Task: estimate the r2SCAN result for an In atom (with a share of the trapped electrons; neighbours O at 2.15, 2.31, 2.32, 2.51, 2.55 and 2.65 Å; nearest metal In at 2.95 Å; 2.65 Å from the defect) at interstitial H (charge -1; as a hydroxyl; nearest metals Ga at 2.4 Å, Ga at 2.5 Å, Zn at 2.5 Å, In at 2.7 Å and In at 2.7 Å) in amorphous In-Ga-Zn oxide (In:Ga:Zn = 3:2:1) (remark: a learned potential made the glass; it may ionize in a larger cell; metals trap two of the electrons, and in HSE06 such forms are almost never as stable as charge +1).
Answer: gain of s electrons in the atom's sphere (relative to the same atom without the defect) 0.14

Task: estimate the r2SCAN result for P_Ga at the Ga core of the 30° Shockley partial dislocation in cubic GaAs (gallium monoarsenide) (F$\bar{4}$3m) (Burgers vector 1/6⟨112⟩, line along ⟨110⟩, glide plane (111), core structure: glide set, with its core atoms paired along the line, one defect per 16.0 Å of line).
Answer: distance from P to its nearest atom (in the bulk, charge +2) 2.39 Å and Löwdin charge of P (in the bulk, charge +2) 0.32 e

Task: estimate the r2SCAN result for an O atom (bonded to 4 In; 3.68 Å from the defect) at interstitial H (charge -1; as a hydroxyl; nearest metals In at 2.3 Å, Ga at 2.5 Å, Ga at 2.6 Å, Ga at 2.7 Å and Zn at 3.0 Å) in amorphous InGaZnO_x (In/Ga/Zn molar ratio 2/3/1) (remark: not checked against measurements; a learned potential made the glass; metals trap two of the electrons, and in HSE06 such forms are almost never as stable as charge +1; includes a lasting rearrangement of the glass; without the cell's charged background, about 0.2 eV higher per unit of positive charge; with the core hole its sign may differ).
Answer: initial-state O 1s binding-energy shift (relative to its element's mean in the defect-free film) 0.40 eV and initial-state O 1s binding-energy shift (relative to the same atom without the defect) 0.04 eV

Task: estimate the r2SCAN+rVV10 result for a freestanding Hf$_{0.5}$Zr$_{0.5}$O$_2$ membrane with (110) faces and 8 cation layers, derived from the monoclinic P21/c polymorph (layered Hf/Zr ordering, 3 adsorbed NH$_3$ per face, 38 Å² surface cell) (remark: not checked against measurements; some molecules are loosely bound and turn easily; sensitive to the arrangement of H).
Answer: magnitude of the difference between its faces' vacuum levels 0.05 eV and change in ionisation energy from the bare film (from the bulk band edge, mean of both faces) -0.61 eV

Q: What does HSE06 (relaxed in HSE06) give for F on O's site in amorphous InGaZnO4 (at an O site originally bonded to Ga at 1.89 Å, Zn at 2.07 Å, In at 2.13 Å, Zn at 2.15 Å) (remark: a learned potential made the glass; not checked against measurements; one site in one model)?
A: The Fermi level, counted upwards from the conduction band minimum, at which the ion takes two electrons and parts into a neutral O vacancy and a distant ion (charge +1) is 0.65 eV.

Q: What does r2SCAN+rVV10 give for CO on pristine β-Mo$_2$N-type tetragonal W$_2$N(001) (undissociated, 0.68 molecules/nm²) (remark: the surface is metastable, as it has a lower form)?
A: The net Bader charge on the adsorbate is -0.43 e and the work function change on adsorption is 0.20 eV.

Q: What does r2SCAN on HSE06 geometries give for Si-site Ir in beta-trisilicon tetranitride (charge 0, spin 1/2, about Cs symmetry, nucleus: Si with 4 N at 1.69 to 1.74 Å, 3.13 Å from the atom with the most spin, mean of 2 alike) (remark: the isotropic part lacks core polarization)?
A: The isotropic ²⁹Si hyperfine coupling a is -28.3 MHz and the axial ²⁹Si hyperfine coupling b (A∥ = a + 2b) is -1.94 MHz.

Task: estimate the r2SCAN+rVV10 result for a surface F atom (bonded to Ga, and to Hf of the adsorbate; level with the adsorbate-free surface's top heavy atom) beside reacted HfCl4 (turned into Cl4FHf (with F from the slab, on F and Ga)) on GaN(10-10), with one F on each top Ga and one H on each top N (θ = 1.01 nm⁻²) (remark: other products may be lower).
Answer: bond length F-Ga 1.82 Å and bond length F-Hf (to the adsorbate) 2.22 Å

Q: What does LAK on r2SCAN geometries give for a Zn atom (bonded to 4 O at 1.97 to 2.04 Å) in In-Zn-O in the amorphous phase (In:Zn at. ratio 1:5) (quenched, defect-free, sample ID 3) (remark: such values missed their lab check; a learned potential made the glass)?
A: The quadrupole coupling C_Q of ⁶⁷Zn is 20.7 MHz.

Task: estimate the PBEsol result for the band of the Al-O stretch of OH bonded to two Al (mixed with the bend of OH bonded to two Al; 2 modes per cell) at the reacting site after the step Ru(dmbd)(CO)3 → Ru(dmbd)(CO)2* + CO (dmbd = 2,3-dimethylbutadiene) on hydroxylated α-Al$_2$O$_3$(0001) (15.3 bridging OH/nm²) (supercell cross-section 1.4 nm²) (remark: not checked against measurements; the product may have lower forms; less sure, as it couples to atoms that were held).
Answer: infrared intensity (per cell, field normal to the surface) 42 km/mol

Q: What does r2SCAN+rVV10 give for one Ne atom in GeSe$_2$ in non-crystalline form (most stable location in one simulation box, center-to-nearest-atom distance in undisturbed glass: 3.58 Å, shortest contact: Ne···Se 3.58 Å) (remark: not checked against measurements; a learned potential made the glass)?
A: The solution energy (from the free gas, negative if bound) is -0.13 eV and the zero-point correction to the solution energy is 0.01 eV.

Task: estimate the r2SCAN+rVV10//rev-vdW-DF2 result for BH$_3$ on the (321) surface of molybdenum precovered with 7.2 chlorine atoms per nm² (cell cross-section 1.11 nm^2) (remark: the same calculation in rev-vdW-DF2 missed its lab check on clean surfaces; the layer rearranges into a higher form than its reference, and a lower one may exist).
Answer: adsorption energy (negative if bound) -2.61 eV and change in adsorption energy from the clean surface (positive if weaker) 0.51 eV

Task: estimate the HSE06 on r2SCAN geometries result for a Ga atom (bonded to 5 O; to 6 O without the defect; 2.15 Å from the defect) at an O vacancy (charge +2; the missing O was bonded to 3 Ga; nearest metals Ga at 2.2 Å, Ga at 2.4 Å, Ga at 2.5 Å, Ga at 2.5 Å and Ga at 2.8 Å) in Ga-Zn-O in the amorphous phase (Ga:Zn at. ratio 5:1) (remark: such values missed their lab check; a learned potential made the glass; includes a lasting rearrangement of the glass).
Answer: quadrupole coupling C_Q of ⁷¹Ga -12.7 MHz

Task: estimate the LAK on r2SCAN geometries result for Mn-substituted InGaZnO$_4$ (R3m, 11.1% of the Ga sublattice, 1.4×10²¹ cm⁻³) (crystal with separate Ga and Zn layers, neutral dopants in a periodic supercell, undoped r2SCAN lattice parameters, without SOC) (remark: not checked against measurements; the valence band edge is ill-defined).
Answer: shift on doping of the lowest level into which the valence band edge splits (majority spin) -0.042 eV, spectral weight of the lowest level into which the valence band edge splits (majority spin) 49 %, shift on doping of the second-lowest level into which the valence band edge splits (majority spin) 0.147 eV and spectral weight of the second-lowest level into which the valence band edge splits (majority spin) 42 %

Q: What does PBEsol on r2SCAN geometries give for Rh on N's site in Ta2N (P-31m) (the lowest of the inequivalent sites, rich limits set by the pure elements or spontaneous vacancies, ignoring other compounds) (remark: not checked against measurements)?
A: The solution energy (Ta-rich, Rh from bulk Rh) is 3.97 eV and the solution energy (N-rich, Rh from bulk Rh) is 7.14 eV.

Task: estimate the r2SCAN+rVV10 result for a freestanding (100)-oriented HfO$_2$ thin film 6 cation layers thick, cut from the ferroelectric orthorhombic Pca2_1 phase (Ps ∥ c, clean 1×2 surface supercell, 1 Nb_Hf and 1 N_O per 51 Å² cell, placed in cation layer 2) (remark: not checked against measurements; the doped film is only metastable).
Answer: mean effective coordination number of Nb 5.2, mean bond length of Nb 1.993 Å, mean Bader charge of Nb 2.73 e, mean number of cations bound to N 4, mean bond length of N 2.170 Å and mean Bader charge of N -1.57 e